According to AM05, tetragonal Zn2LaSi2 (space group P4/mmm) has a V/N of 18.1 Å3/atom. According to r2SCAN+SOC, Y3Ga2SiGe (space group Cm) has a DOS within ~0.2 eV of EF of 0.489 states/eV per atom. According to MN12-L, rhombohedral Mg4Pt2Ag (space group R-3m) has a calculated Eg of 0.00 eV. According to evGW0@r2SCAN, tetragonal AgLiCdSiS4 (space group I-4) has a calculated minimum direct band gap of 3.535 eV. At the PET-MAD-S 1.6 (machine-learned potential) level, In2Al3As4Sb (space group I-4m2) shows a formation energy per atom of -0.43 eV/atom. At the SOGGA level, trirutile-type lithium hexafluorotitanate (at 9 GPa) shows an ε∞ (isotropic average) of 2.636, a n∞ (orientational average) of 1.624 and a birefringence (ne − no) of 0.028. At the PET-OMat-S (machine-learned potential) level, trigonal Cr4Zn2CAs (space group P-3m1) shows a Hill shear modulus of 63.89 GPa, a VRH-averaged elastic modulus E of 171.2 GPa, a second-order elastic constant C11 of 236.5 GPa, a second-order elastic constant C12 of 134.8 GPa, a second-order elastic constant C13 of 144.1 GPa and a second-order elastic constant C33 of 299.1 GPa. At the HSE level, tetragonal CuZnHgBSe4 (space group I-4) (under uniaxial strain of +0.5% in the [100] direction) shows a cell parameter along the c axis of 10.53 Å, a mass density of 6.450 g/cm3, a ⟨dNN⟩ of 2.244 Å, a shortest Se–X distance (X in the first shell) of 2.074 Å and a maximum first-shell bond length around selenium of 2.074 Å.